Compound, Symmetry, Theory, E_form [eV/atom]
tetragonal Gd1 Mn4 Pa1 Si4, "P4/mmm, tetragonal", r²SCAN, -0.57
orthorhombic Ce2 K1 Se4, "Imma, orthorhombic", r2SCAN+rVV10, -1.88
monoclinic Ce5 Li1 Te8, "C2, monoclinic", r2SCAN+rVV10, -1.67
trigonal Pt1 Rh1 Sb2, "P-3m1, trigonal", r²SCAN, -0.48
orthorhombic S4 Sc6 Si1, "Cmcm, orthorhombic", r²SCAN, -1.72
orthorhombic Fe1 Ge1 Ni14, "Amm2, orthorhombic", r²SCAN, -0.03
monoclinic Cl8 Li1 Pu2, "C2/m, monoclinic", r2SCAN+rVV10, -2.25
Ni9CuSi2, P4/mmm, r²SCAN, -0.26
YHf2Ru3, P4/mmm, r²SCAN, -0.70
Pa2PuS3, C2/m, r²SCAN, -1.88
orthorhombic Ir1 Rh1 Ti2, "Cmmm, orthorhombic", r²SCAN, -0.87
LiMn2(P2O7)2, P1, r2SCAN+U, -2.27
trigonal Br6 Rb1 V1 Y1, "P-31c, trigonal", r2SCAN+U+rVV10, -1.79
hexagonal Ge1 Ta1 Ti1, "P-62m, hexagonal", r²SCAN, -0.52
tetragonal Al5 Co4 Nb1, "P4/mmm, tetragonal", r²SCAN, -0.50
hexagonal C2 Hf3 Zn1, "P63/mmc, hexagonal", r²SCAN, -0.80
orthorhombic In2 Rh1 Sc3, "Cmmm, orthorhombic", r²SCAN, -0.67
hexagonal N2 Sb1 Ti4 Zn1, "P-6m2, hexagonal", r²SCAN, -1.10
C6H4O2N2, P-1, r2SCAN+rVV10, 0.07
tetragonal Ag2 Cu1 F8 Mn1, "I-4m2, tetragonal", r2SCAN+U, -1.83
monoclinic Ba5 Bi1 I5, "C2/m, monoclinic", r2SCAN+rVV10, -1.71
rhombohedral F3 Mo1, "R-3c, rhombohedral", r2SCAN+U, -2.79
orthorhombic In1 Ta7, "Cmmm, orthorhombic", r²SCAN, -0.01
orthorhombic Pt5 Si1 Zn2, "Pbam, orthorhombic", r²SCAN, -0.61